Simulation summary

compound, symmetry, case, theory, energy relative to the unstrained structure [meV per atom], shear stress [GPa]
rhombohedral Al4Ni3, "R-3m, #166", strained +2.25% in shear between [0001] and [1-100], MEAM (force field), 1.348, 1.407